Calculated properties

## bixbyite diindium trioxide, Ga–N complex (GaIn–NO), charge -1, on the In site with 6 O at 2.18 Å, atom: N with 1 Ga at 1.98 Å and 3 In at 2.11 to 2.17 Å, part of the defect
PBEsol ΔSCF on r²SCAN geometries results
remark: such values missed their lab check
N 1s core-level shift with respect to N_O in the -1 charge state: 0.01 eV